| Crystal | Symmetry | Case | Method | Remark | Surface energy per unit area [J/m2] | experiment |
|---|---|---|---|---|---|---|
| HfTa2C3 | Immm | (001) surface, 14.4 Å film | DFT (PBE) | - | 3.60 | - |
| magnesium cadmium selenide MgCd4Se5 | I-4m2 | (100) surface, 6.4 Å slab | PBE+D3(BJ) | doubtful: it includes the strain energy of another functional's geometry | 0.58 | - |
| FeTeSe | Pmn21 | (100) surface, 3.7 Å slab | DFT (PBEsol) | doubtful | 0.95 | - |
| C3Si | R3m | (11-20) surface, 8.5 Å slab | SevenNet-l3i5 (machine-learned potential) | - | 0.97 | - |
| orthorhombic PtSi | - | (001) surface, 5.9 Å slab | DFT (PBEsol) | - | 1.70 | - |
| Pb2SSe | R-3m | (11-20) surface, 6.4 Å film | LAK | doubtful: it includes the strain energy of another functional's geometry | 0.57 | - |
| TaNbCN | P3m1 | (11-20) surface, 6.0 Å film | DFT (PBE) | - | 2.70 | - |
| intermetallic InGa2Bi3 | I-4m2 | (100) surface, 9.3 Å slab | PET-OMat-S (machine-learned potential) | - | 0.28 | - |
| Cs2TeI6 | Fm-3m | (111) surface, 20.1 Å slab | DFT (PBE) | - | 0.04 | - |
| platinum sulfide PtS | P42/mmc | (101) surface, 9.0 Å slab | DFT (PBEsol) | - | 0.95 | - |
| InAlO3 | P63/mmc | (10-10) surface, 11.3 Å film | r²SCAN+rVV10 | - | 1.38 | - |
| K4ZnPAs | R3m | (11-20) surface, 8.5 Å slab | MACE-MPA-0 (machine-learned potential) | - | 0.28 | - |
| monoclinic Ni3Se4 | - | (001) surface, 10.5 Å slab | DFT (PBE) | doubtful: it includes the strain energy of another functional's geometry | 0.82 | - |
| bcc Ta | - | (110) surface, 20.9 Å slab | MACE-MPA-0 (machine-learned potential) | - | 2.21 | Ta (bcc, Im-3m): mean surface energy = 2.9 J/m² (value for 0 K) |
| C11b MoSi2 | - | (001) surface, 15.7 Å slab | r2SCAN meta-GGA | doubtful: it includes the strain energy of another functional's geometry | 2.41 | - |
| PaSO | F-43m | (110) surface, 8.4 Å film | r2SCAN meta-GGA | - | -0.76 | - |
| Cd2PI | R3m | (11-20) surface, 6.5 Å film | DFT (PBEsol) | - | 0.28 | - |
| strontium gallium aluminum silicide SrGaAl2Si | P-3m1 | (11-20) surface, 6.3 Å slab | PET-MAD-S 1.6 (machine-learned potential) | - | 0.86 | - |
| Hg2SSe | P3m1 | (11-20) surface, 4.3 Å slab | PET-OMAD-S (machine-learned potential) | - | 0.14 | - |
| nickel silicide NiSi2 | Fm-3m | (111) surface, 9.4 Å slab | LDA (VWN) | doubtful: it includes the strain energy of another functional's geometry | 1.28 | - |
| beta-Si3N4 | P63/m | (0001) surface, 5.9 Å slab | DFT (PBE) | - | 2.57 | Si3N4 (phase not stated): mean surface energy = 1.8 J/m² (powder, clean, not oxidised) |
| intermetallic BaCa | Pm-3m | (110) surface, 19.6 Å slab | WC | - | 0.59 | - |
| In2AlAsSb2 | Imm2 | (010) surface, 19.8 Å slab | r2SCAN meta-GGA | - | 0.47 | - |
| MoOS | Cmmm | (100) surface, 6.9 Å slab | DFT (PBE) | - | 0.32 | - |
| vanadium niobium carbide VNbC2 | P-6m2 | (11-20) surface, 8.8 Å slab | RPBE | doubtful: it includes the strain energy of another functional's geometry | 2.21 | - |
| intermetallic CoAl5 | P2/m | (001) surface, 6.5 Å slab | r2SCAN meta-GGA | doubtful: it includes the strain energy of another functional's geometry | 1.05 | - |
| PdSeS | P21/c | (001) surface, 5.7 Å film | PW91 | doubtful: it includes the strain energy of another functional's geometry | 0.51 | - |
| ZrTiN2 | Pmmn | (100) surface, 4.6 Å film | DFT (PBE) | - | 2.34 | - |
| HP3-SiS2 | - | (110) surface, 9.5 Å slab | PBE+D3 | doubtful: it includes the strain energy of another functional's geometry | 0.71 | - |
| hafnium titanium nitride HfTi3N2 | Amm2 | (010) surface, 10.4 Å slab | PET-MAD-S 1.6 (machine-learned potential) | - | 2.33 | - |
| gallium aluminum phosphide GaAl4P5 | R3m | (11-20) surface, 3.9 Å slab | PBE+D3(BJ) | doubtful: it includes the strain energy of another functional's geometry | 0.92 | - |
| orthorhombic BaCl2 | Pnma | (010) surface, 9.3 Å slab | rSCAN | doubtful: it includes the strain energy of another functional's geometry | 0.31 | - |